Ca4Zn2SbAsBi2 (space group Cm, no. 8) by GGA-PBEsol -> ΔHf -0.78 eV/atom
NbRh2Zn (space group P4/mmm, no. 123) by r2SCAN+SOC -> V/N 14.5 Å3/atom